DFT results

HISS run on Ta2Mn3Si (10-10) surface (P63/mmc), 4.2 Å thick film finished: DOS near EF (about ±0.2 eV) = 0.424 states/eV per atom, spin polarisation of the electronic states near the Fermi level = -35.13 %, maximum spin magnetic moment on a single atom = 4.195 Bohr magnetons